Computed values

RuTi2Nb in P4/mmm; WC+SOC; density of states within about 0.2 eV of the Fermi energy: 0.888 states/eV per atom; Fermi velocity averaged over the Fermi surface: 3.845 10⁵ m/s